First-principles data

Within HSE06 hybrid DFT, Al1 Li1 P2 S6 [P-31c] is found to have a calculated direct gap Eg^dir of 3.78 eV.